Computed values

With PET-MAD-S 1.6 (machine-learned potential), we obtain for La4Y4Sc (I4/mmm) a bulk modulus of 33 GPa.

Calculations on Sn substituting for In in Zr2InN (P63/mmc) (1 in 8) with r2SCAN yield a lattice constant a of 3.290 Å.

With HSE12s, we obtain for Ta2WSi2 (P4/mbm) a density of states within about 0.4 eV of the Fermi level of 0.433 states/eV per atom.

Calculations on the (11-20) face of ZrPtGe (P6_3mc) (4.3 Å thick layer) with PBEsol yield a density of states within about 0.2 eV of the Fermi level of 0.529 states/eV per atom.

With LDA, we obtain for the (010) face of TaNiGe (Pnma) (3.7 Å thick layer) a work function of 4.63 eV.

With HSE06+D3, we obtain for dehydroxylated pyrophyllite (Al2Si4O11) (P-1) a theoretical band gap of 6.15 eV.

With PBEsol, we obtain for the (010) face of SrMg5In2 (Immm) (8.7 Å thick layer) (remark: doubtful) a density of states within about 0.2 eV of the Fermi level of 0.501 states/eV per atom.

With MACE-MPA-0 (machine-learned potential), we obtain for the (110) face of Sc2RhPd (P4/mmm) (9.0 Å thick layer) a surface energy of 1.22 J/m².